Calculations on a (001)-cut slab of alpha-PbO2-type TiO2 (Pbcn) with 2 cationic layers and vacuum on both sides (indexed on a 4.5 × 5.5 × 4.9 Å cell, bare) with LDA on r2SCAN+rVV10 geometries (remark: not checked against measurements; these methods wrongly put other TiO2 phases below rutile) yield an E_rel of the parent bulk (ref. bulk rutile, P42/mnm) of -28.2 meV per cation.